DFT results

According to HSE06, an Ir atom occupying a Zn lattice site in ZnO (charge +1, spin 1, about Cs symmetry, nucleus: Zn with 4 O at 1.96 to 1.97 Å, 3.43 Å from the atom with the most spin, mean of 2 alike) has a C_Q(⁶⁷Zn) of 3.81 MHz, an asymmetry parameter η of 0.03, an atomic spin population (Voronoi partitioning) of 0.007 electrons, a site-projected net spin of s character (PAW sphere) of 0.001 electrons, a l = 1 component of the spin population in the atom's PAW sphere of 0.001 electrons and a d-projected spin magnetization within the atom's PAW sphere of 0.004 electrons.